Computed values

formula, symmetry, case, functional, average nearest-neighbor outward relaxation at the defect site [Å], max. displacement of host atoms [Å]
B3 AlSb, -, "neutral Al_{Sb} center, simulation box of 32 atoms", GGA-PBEsol, -0.099, 0.099
trigonal In₂GaAs₂Sb, P3̄m1, "neutral V_{As} center, -0.8% biaxial epitaxial strain on (0001) (ordered-phase indexing), 24-atom simulation cell", GGA-PBE, -0.094, 1.268
monoclinic Ga₅N₂As₃, Cm, "neutral V_{Ga} center (next to 4 As), simulation box of 30 atoms", r²SCAN, -0.349, 0.411
tetragonal Hf₂GeSiO₈, I4̄, "neutral Si_{Hf} center (site 2 of 2), simulation box of 24 atoms", GGA-PBE, -0.037, 0.341
monoclinic W₂MoSi₆, C2/m, "neutral V_{Si} center (next to 2 Mo, 5 Si and 3 W), simulation box of 27 atoms", r²SCAN, -0.015, 0.105
hexagonal NaLiO, P6₃/mmc, "neutral V_{Li} center, simulation box of 24 atoms", GGA-PBE, 0.133, 0.164
hexagonal SnGe₃, P6₃mc, "neutral V_{Sn} center, simulation box of 32 atoms", GGA-PBE, -0.331, 0.513
monoclinic KNa₄Cl₅, C2/m, "neutral V_{Cl} center (site 1 of 3), simulation box of 30 atoms", r²SCAN, -0.005, 0.020